Formula	System	Theory	Remark	Result
bare Cu(111)	reaction Hf(NMe2)4 → C8H23HfN4* + H* (by C-H scission; Hf(NMe2)4 = tetrakis(dimethylamido)hafnium) at a full inhibitor layer of HCOOH (bound by HCOOH → CHO2* + ½ H2; 6.7 per nm²), less one molecule per cell,, 1.48 nm² cell, gas at 10 Pa	transition-state theory on r2SCAN+rVV10	not checked against measurements; an unconfirmed saddle; the inhibitors move aside, over an unknown barrier; with estimated vibrations	Arrhenius activation energy of the reaction from the adsorbed state at 250 °C 0.20 eV; log10 of the first-order pre-exponential factor for reaction of the adsorbed species in s⁻¹ at 250 °C 13.1; log10 of the surface reaction rate constant relative to the adsorbed state, k in s⁻¹, T = 250 °C 11.2; log10 of the rate constant of the reverse reaction in s⁻¹ at 250 °C 7.0; log10 of the reactive sticking coefficient at 250 °C 0.0
dried amorphous SiO₂ surface exposing strained Si sites (free OH density 1.4 nm⁻²)	reaction SiHCl3 → SiHCl2* + Cl* (opening one of the surface's Si-O bonds), 1.45 nm² cell	rev-vdW-DF2//r2SCAN+rVV10	r2SCAN+rVV10 missed its lab check on barriers; one patch of a glass that a learned potential made; the slab has a lower form	activation barrier from the adsorbed state 0.33 eV; saddle-point energy relative to the isolated reactants -0.18 eV
non-crystalline In–Ga–Zn oxide with [In]:[Ga]:[Zn] = 3:1:2	O atom (bonded to 2 In and 2 Ga; 3.55 Å from the defect) at an O vacancy (charge +2; the missing O was bonded to 1 In, 1 Ga and 2 Zn; nearest metals Zn at 2.6 Å, Zn at 2.9 Å, Ga at 3.1 Å, In at 3.1 Å and In at 3.4 Å)	HSE06 on r2SCAN geometries	such values missed their lab check; a learned potential made the glass; includes a lasting rearrangement of the glass	¹⁷O quadrupole coupling C_Q (eQV_zz/h) 3.31 MHz
gas-phase reaction [Ba(OEt)2]2 → 2 Ba(OEt)2	-	a collision-limit estimate on PBE0-D3(BJ)	not checked against measurements	log10 of an upper bound on the high-pressure rate constant in s⁻¹ at 200 °C -1.1; log10 of an upper bound on the high-pressure rate constant in s⁻¹ at 300 °C 2.7; log10 of an upper bound on the high-pressure rate constant in s⁻¹ at 400 °C 5.3